Computed values

Ru2Ir2BeSi2 (Pnma) was studied in PBEsol, where its rise of the highest Raman-active line for 1% of linear compression equals 24.1 cm⁻¹. Within r²SCAN, spinel Sn2GeN4 is found to have a rise of the highest Raman-active line for 1% of linear compression of 40.3 cm⁻¹. ReAlGe (P4/nmm) was studied in r²SCAN, where its rise of the highest Raman-active line for 1% of linear compression equals 17.2 cm⁻¹. strontium beryllium germanide (SrBeGe) (P63/mmc) was studied in PBEsol, where its rise of the highest Raman-active line for 1% of linear compression equals 17.9 cm⁻¹. Within r²SCAN, nickel germanide (Ni3Ge2) (P-6m2) is found to have a rise of the highest Raman-active line for 1% of linear compression of 18.3 cm⁻¹. Within r²SCAN, cobalt beryllium germanide (Co4Be2Ge3) (R-3m) is found to have a rise of the highest Raman-active line for 1% of linear compression of 26.7 cm⁻¹.